Computed values

* H2 O6 S1 Ti1 (P2₁/c, monoclinic): r²SCAN mean atomic volume 12.2 Å³/atom
* Bi7 La1 S16 (Cm, monoclinic), nonmagnetic calculation: vdW-DF-cx mean atomic volume 23.7 Å³/atom
* Ge5 K1 Y4 (Cmcm, orthorhombic): r²SCAN mean atomic volume 24.2 Å³/atom
* CuV2O6 (C2/c): r²SCAN+U mean atomic volume 11.2 Å³/atom
* As2 Ir1 Ni1 Se2 (P2₁, monoclinic): r²SCAN mean atomic volume 17.3 Å³/atom
* Sc₄ZrC₃SbHF (P6₃mc, hexagonal): r²SCAN mean atomic volume 14.1 Å³/atom
* Gd2 O10 Rb5 Sc3 (P2/c, monoclinic): r²SCAN+rVV10 mean atomic volume 15.6 Å³/atom
* Fe7Si (Pm-3): r²SCAN mean atomic volume 11.8 Å³/atom
* GaAlSb2 (I-42d): r²SCAN mean atomic volume 29.1 Å³/atom
* Au1 N1 Sc2 (R-3m, rhombohedral): r²SCAN mean atomic volume 15.8 Å³/atom
* Ba2 Li2 O6 (P-1, triclinic): r²SCAN mean atomic volume 13.8 Å³/atom
* Au1 In1 Pt1 Yb1 (F-43m, cubic): GGA-PBEsol mean atomic volume 19.4 Å³/atom